compound & symmetry & system & functional & remark & result \\
\hline
RuSi & Pm-3m & Cu dissolved, rich limits from the elemental reference phases or the onset of spontaneous vacancy formation, neglecting secondary compound phases & optB86b-vdW on r²SCAN geometries & not checked against measurements & equilibrium activation energy of diffusion as an interstitial, from its most stable site (Ru-rich) 6.46 eV; equilibrium activation energy of diffusion as an interstitial, from its most stable site (Si-rich) 5.86 eV \\
NiSi2 & Fm-3m & Pt dissolved, rich limits from the elemental reference phases or the onset of spontaneous vacancy formation, neglecting secondary compound phases & RPBE on r²SCAN geometries & not checked against measurements & equilibrium activation energy of diffusion as an interstitial, from its most stable site (Ni-rich) 4.19 eV; equilibrium activation energy of diffusion as an interstitial, from its most stable site (Si-rich) 3.83 eV \\
IrO2 & P42/mnm & Rh dissolved, rich limits from the elemental reference phases or the onset of spontaneous vacancy formation, neglecting secondary compound phases & RPBE on r²SCAN geometries & not checked against measurements & equilibrium activation energy of diffusion as an interstitial, from its most stable site (Ir-rich) 5.40 eV; equilibrium activation energy of diffusion as an interstitial, from its most stable site (O-rich) 7.22 eV \\
MoP & P-6m2 & Mn dissolved, rich limits from the elemental reference phases or the onset of spontaneous vacancy formation, neglecting secondary compound phases & RPBE on r²SCAN geometries & not checked against measurements & equilibrium activation energy of diffusion as an interstitial, from its most stable site (Mo-rich) 4.08 eV; equilibrium activation energy of diffusion as an interstitial, from its most stable site (P-rich) 5.33 eV \\
W2C & P-31m & Mn dissolved, rich limits from the elemental reference phases or the onset of spontaneous vacancy formation, neglecting secondary compound phases & RPBE on r²SCAN geometries & not checked against measurements; this route is in doubt & equilibrium activation energy of diffusion as an interstitial, from its most stable site (W-rich) 4.88 eV; equilibrium activation energy of diffusion as an interstitial, from its most stable site (C-rich) 4.93 eV \\
Mo2C & Pbcn & Ti dissolved, rich limits from the elemental reference phases or the onset of spontaneous vacancy formation, neglecting secondary compound phases & RPBE on r²SCAN geometries & not checked against measurements & equilibrium activation energy of diffusion as an interstitial, from its most stable site (Mo-rich) 6.46 eV; equilibrium activation energy of diffusion as an interstitial, from its most stable site (C-rich) 6.74 eV \\
Ta2N & P-31m & Cr dissolved, rich limits from the elemental reference phases or the onset of spontaneous vacancy formation, neglecting secondary compound phases & r²SCAN & not checked against measurements & equilibrium activation energy of diffusion as an interstitial, from its most stable site (Ta-rich) 6.04 eV; equilibrium activation energy of diffusion as an interstitial, from its most stable site (N-rich) 7.59 eV \\
Ta2C & P-3m1 & Nb dissolved, rich limits from the elemental reference phases or the onset of spontaneous vacancy formation, neglecting secondary compound phases & PBEsol on r²SCAN geometries & not checked against measurements; a lower, disordered structure isn't counted; this route is in doubt & equilibrium activation energy of diffusion as an interstitial, from its most stable site (Ta-rich) 10.57 eV; equilibrium activation energy of diffusion as an interstitial, from its most stable site (C-rich) 11.57 eV \\
TiB2 & P6/mmm & Ge dissolved, rich limits from the elemental reference phases or the onset of spontaneous vacancy formation, neglecting secondary compound phases & r²SCAN & not checked against measurements; may not be converged with the cell's size; this route is in doubt & equilibrium activation energy of diffusion as an interstitial, from its most stable site (Ti-rich) 10.73 eV; equilibrium activation energy of diffusion as an interstitial, from its most stable site (B-rich) 9.33 eV \\
Nb & Im-3m & Ir dissolved & PBEsol on r²SCAN geometries & the same calculation in r2SCAN missed its lab check & equilibrium activation energy of diffusion as an interstitial, from its most stable site 4.14 eV \\
W & Pm-3n & dissolved Li & PBEsol on r²SCAN geometries & the same calculation in r2SCAN missed its lab check & equilibrium activation energy of diffusion as an interstitial, from its most stable site 3.50 eV \\
NbN & P-6m2 & Sb dissolved, rich limits from the elemental reference phases or the onset of spontaneous vacancy formation, neglecting secondary compound phases & r²SCAN & not checked against measurements; this route is in doubt & equilibrium activation energy of diffusion as an interstitial, from its most stable site (Nb-rich) 11.87 eV; equilibrium activation energy of diffusion as an interstitial, from its most stable site (N-rich) 14.52 eV \\